cubic Pd7Bi (space group Fm-3m) by r2SCAN → mean Bader charge (Pd) -0.11 e, mean Bader charge (Bi) 0.79 e